Simulation summary

| crystal | case | method | remark | out-of-plane electric field E$_{z}$ inside the film (negative if antiparallel to P) [MV/cm] |
|---|---|---|---|---|
| a shorted capacitor of polar (Pca21) HfO2 (111) between Ru(0001) electrodes | 6 cation planes thick, hcp Ru strained to fit the film, abrupt single-domain model, polarization counted from cubic fluorite, with 1/2 H added for each outermost cation at its top interface, polarized away from the top interface | LDA on r2SCAN+rVV10 geometries | not checked against measurements | 0.6 |
| short-circuited Mo(110)/Hf$_{0.5}$Zr$_{0.5}$O$_{2}$(001)/Mo(110) capacitor with a polar Pca2_1 film | 8 cation planes thick, ordered alloy, bcc Mo strained to fit the film, abrupt single-domain model, polarization counted from cubic fluorite, with Mo in place of all the outermost cations and 1 O added for each outermost cation at its top interface, polarized toward the top interface | TASK on r2SCAN+rVV10 geometries | not checked against measurements | 4.7 |